Simulation summary

| Crystal | Space group | Method | Enthalpy of formation [eV/atom] |
|---|---|---|---|
| Co2Gd2Pb5Si | #38 | PET-OMat-S (machine-learned potential) | -0.07 |